First-principles data

[r2SCAN] crystalline Ti3Ir/HfO2 stack, interfacial oxygen 2 nm⁻² (remark: a learned potential made the glass): vacuum work function of the separated metal slab = 3.946 eV, rigid work of separation = 4.459 J m⁻²
[r2SCAN] Ba3Ir/Al2O3 stack (remark: a learned potential made the glass): vacuum work function of the separated metal slab = 2.291 eV
[r2SCAN] crystalline Ti3HfN4 on amorphous HfO2 with 4.5 O/nm² between them (remark: a learned potential made the glass): vacuum work function of the separated metal slab = 5.840 eV
[r2SCAN] V3Ta/Al2O3 stack (remark: a learned potential made the glass): vacuum work function of the separated metal slab = 3.860 eV, rigid work of separation = 3.288 J m⁻²
[r2SCAN] RhTa/HfSiO4 stack (remark: a learned potential made the glass): vacuum work function of the separated metal slab = 4.150 eV, rigid work of separation = 1.832 J m⁻²
[r2SCAN] crystalline W3TiN4/HfSiO4 stack, interfacial oxygen 4.5 nm⁻² (remark: a learned potential made the glass): vacuum work function of the separated metal slab = 5.537 eV
[r2SCAN] Ir3Ru/Al2O3 stack (remark: a learned potential made the glass): vacuum work function of the separated metal slab = 4.954 eV, rigid work of separation = 1.555 J m⁻²
[r2SCAN] CoCr/ZrO2 stack (remark: a learned potential made the glass): vacuum work function of the separated metal slab = 4.155 eV, rigid work of separation = 2.487 J m⁻²
[r2SCAN] largely disordered AlIr/Al2O3 stack, interfacial oxygen 7 nm⁻² (remark: a learned potential made the glass): vacuum work function of the separated metal slab = 5.271 eV
[r2SCAN] crystalline Hf3WC4/HfSiO4 stack (remark: a learned potential made the glass): vacuum work function of the separated metal slab = 3.349 eV, rigid work of separation = 1.269 J m⁻²
[r2SCAN] largely disordered V3Sr/Al2O3 stack, interfacial oxygen 7 nm⁻² (remark: a learned potential made the glass): vacuum work function of the separated metal slab = 2.720 eV
[r2SCAN] BeZn/ZrO2 stack (remark: a learned potential made the glass): vacuum work function of the separated metal slab = 4.107 eV, rigid work of separation = 2.532 J m⁻²